Simulation summary

Crystal; Space group; Case; Functional; Remark; Result; lab value
trigonal SSeW; No. 164; -; SCAN; doubtful: it includes the strain energy of another functional's geometry; ΔEf -0.7 eV per atom; -
monoclinic HfO6SnZn2; No. 14; +1.5% isotropic strain within the (010) plane; GGA-PBEsol; -; me* 0.26 m0; -
tetragonal O6RuSr2Ti; No. 87; lattice fixed to that of Sr2HfRuO6; HSE; -; largest on-site spin moment 1.506 μB; -
cubic AgO3W; No. 221; -; r2SCAN+D3(BJ); -; ΔEf -1.6 eV per atom; -
eskolaite (chromic oxide); -; +2% isotropic strain within the (10-10) plane; HSE; -; calculated band gap Eg 4.4 eV; unstrained Cr2O3 (R-3c): band gap = 3.35 eV
trigonal MgO2Zn; No. 164; [11-20] axis strained uniaxially by -2.4%; r2SCAN+D3(BJ)-ATM; -; calculated band gap Eg 2.6 eV; Mg0.5Zn0.5O (alloy): band gap = 4.5 eV (film)
Ge2S3Se5Sn2; -; 2D slab, biaxially strained in plane by -1.2%; GGA-PBE; doubtful; ionization potential (IP) 5.7 eV; -
ScInN2; Cm; -; PW91; doubtful: it includes the strain energy of another functional's geometry; ΔEf -0.8 eV per atom; -
monoclinic Mg2STe; No. 8; -; GGA-PBE; -; ΔEf -1.1 eV per atom; -
tetragonal AlGaPSb; No. 119; -; GGA-PBE; doubtful: it includes the strain energy of another functional's geometry; total-energy difference E − E(ordered Pmm2) 0.067 meV atom⁻¹; -
CaZnTi2O6; P4/mmm; -; GGA-PBEsol; -; ΔEf -2.6 eV per atom; -
tetragonal Co2IrTa; No. 123; [110], [001] shear strain component = +2.25%; PET-OMat-S (machine-learned potential); -; "E(ε) − E(0) 3.931 meV atom⁻¹; shear stress 4.238 GPa"; -
monoclinic Al5As4P; No. 8; -; PET-OMat-S+D3(BJ) (machine-learned potential); -; frequency of the lowest Γ-point optical mode (negative values denote imaginary frequencies) 79.35 cm-1; -
orthorhombic AsCaIMg; No. 25; +1% isotropic strain within the (001) plane; GGA-PBEsol; -; calculated band gap Eg 1.0 eV; -
BaSrHgSb2; P3m1; -; GGA-PBEsol; -; volume per atom 35 Å³ per atom; -
rhombohedral Al4C5HfZr; No. 160; -; PET-OMat-S (machine-learned potential); -; volume per atom 12 Å³ per atom; -
orthorhombic KLaO6Ti2; No. 38; [001] axis strained uniaxially by -1%; MACE-MPA-0+D3(BJ) (machine-learned potential); doubtful; "E(ε) − E(0) 1.011 meV atom⁻¹; σ_uniaxial (tensile > 0) -2.713 GPa"; -
hexagonal GeHfRh; No. 189; +1.5% isotropic strain within the (0001) plane; r²SCAN; -; volume per atom 16 Å³ per atom; -
MoSi2-type AlAu2; -; under 12 GPa pressure; GGA-PBEsol; -; "density of states within about 0.2 eV of the Fermi energy 0.227 states/eV per atom; average vF 11.64 10⁵ m/s"; -
orthorhombic Br3Cl3Cs2Sn2; No. 25; -; GGA-PBEsol; -; ΔEf -1.4 eV per atom; -
Ga3AlAs4; I-42m; +1% biaxial strain in the (100) plane; PET-OMat-S (machine-learned potential); -; frequency of the lowest Γ-point optical mode (negative values denote imaginary frequencies) 77.39 cm-1; -
HfTaTi2Si4; Pmmm; at 6 GPa; GGA-PBEsol; -; volume per atom 15 Å³ per atom; -
trigonal GaN3Sc2; No. 164; -1% isotropic strain within the (0001) plane; GGA-PBEsol; -; "frequency of the lowest Γ-point optical mode (negative values denote imaginary frequencies) 123.8 cm-1; average high-frequency dielectric constant 9.726; direction-averaged n(0) 3.119"; -
monoclinic Mg4O8SnZr; No. 10; -; GGA-PBEsol; -; "frequency of the lowest Γ-point optical mode (negative values denote imaginary frequencies) 100.3 cm-1; average high-frequency dielectric constant 3.704; direction-averaged n(0) 1.925"; -